Simulation summary

Q: What does r²SCAN give for PtGe4 in #68?
A: The width of the hyperbolic range of photon energy is 0.00 eV, the chroma C* is 3, the lightness L* is 83, the redness a* is 2, the yellowness b* is -2 and the least plasma energy over polarisations is 2.56 eV.

Q: What does r²SCAN give for TiYN2 in #166?
A: The width of the hyperbolic range of photon energy is 0.00 eV, the chroma C* is 4, the lightness L* is 50, the redness a* is 3, the yellowness b* is -3 and the least plasma energy over polarisations is 5.14 eV.

Q: What does r²SCAN give for CuPd2Sr3 in #164?
A: The width of the hyperbolic range of photon energy is 0.00 eV, the chroma C* is 10, the lightness L* is 81, the redness a* is -3, the yellowness b* is 10 and the least plasma energy over polarisations is 4.54 eV.

Q: What does r²SCAN give for In8CuO8 in #225?
A: The width of the hyperbolic range of photon energy is 0.00 eV, the chroma C* is 13, the lightness L* is 59, the redness a* is -10, the yellowness b* is -9 and the least plasma energy over polarisations is 2.50 eV.

Task: estimate the r²SCAN result for InCd in #166.
Answer: width of the hyperbolic range of photon energy 0.00 eV, chroma C* 0.0, lightness L* 97, redness a* 0.00, yellowness b* 0.0 and least plasma energy over polarisations 8.62 eV

Q: What does r²SCAN give for IrBi2 in P21/c?
A: The width of the hyperbolic range of photon energy is 0.00 eV, the chroma C* is 2, the lightness L* is 78, the redness a* is 0.00, the yellowness b* is -2 and the share of sunlight that a flat surface absorbs is 45 %.

Q: What does r²SCAN give for Ta6CaO12 in #44?
A: The width of the hyperbolic range of photon energy is 0.06 eV, the chroma C* is 6, the lightness L* is 53, the redness a* is -6, the yellowness b* is 1 and the least plasma energy over polarisations is 1.04 eV.

Q: What does r²SCAN give for Zr4Na3Se7 in #12?
A: The width of the hyperbolic range of photon energy is 0.77 eV, the chroma C* is 25, the lightness L* is 64, the redness a* is 7, the yellowness b* is 24 and the least plasma energy over polarisations is 1.01 eV.

Task: estimate the r²SCAN result for AgCu7 in #225.
Answer: width of the hyperbolic range of photon energy 0.00 eV, least plasma energy over polarisations 8.69 eV, ratio of the second-greatest to the greatest of the three principal plasma energies 1 and contrast of the reflectance between polarisations at 633 nm 0 points

Q: What does r²SCAN+rVV10 give for alpha-lead(IV) oxide?
A: The width of the hyperbolic range of photon energy is 0.00 eV, the chroma C* is 0.0, the lightness L* is 53, the redness a* is 0.00, the yellowness b* is 0.0 and the share of sunlight that a flat surface absorbs is 78 %.

Task: estimate the r²SCAN result for LaBaCsTe7 in #63.
Answer: width of the hyperbolic range of photon energy 2.39 eV, chroma C* 23, lightness L* 83, redness a* -4, yellowness b* 22 and least plasma energy over polarisations 0.01 eV

Task: estimate the r²SCAN+rVV10 result for W2Ta3 in #139.
Answer: width of the hyperbolic range of photon energy 0.00 eV, chroma C* 3, lightness L* 78, redness a* 0.00, yellowness b* 3 and least plasma energy over polarisations 6.13 eV

Task: estimate the r²SCAN result for Nb2N3 in #62.
Answer: width of the hyperbolic range of photon energy 0.00 eV, chroma C* 1, lightness L* 69, redness a* 0.00, yellowness b* -1 and least plasma energy over polarisations 1.66 eV

Task: estimate the r²SCAN+rVV10 result for TaTl3Se2 in #160.
Answer: width of the hyperbolic range of photon energy 0.00 eV, chroma C* 8, lightness L* 77, redness a* 1, yellowness b* 8 and least plasma energy over polarisations 1.74 eV

Q: What does r²SCAN+rVV10 give for B2 CoHf?
A: The width of the hyperbolic range of photon energy is 0.00 eV, the chroma C* is 6, the lightness L* is 71, the redness a* is 1, the yellowness b* is -6 and the least plasma energy over polarisations is 4.80 eV.

Q: What does r²SCAN+rVV10 give for Sn5Hf3S12 in #166?
A: The width of the hyperbolic range of photon energy is 0.34 eV, the chroma C* is 12, the lightness L* is 53, the redness a* is 3, the yellowness b* is -11 and the least plasma energy over polarisations is 0.03 eV.